{"compound": "SiH2(NEt2)2 adsorbed on α-cristobalite SiO2(101) with 2.4 OSiMe3 and 2.4 OH per nm²", "system": "0.61 intact molecules per nm²", "method": "r2SCAN+rVV10", "remark": "not checked against measurements; one of several forms of this termination", "adsorption energy (negative if bound) [eV]": -0.65}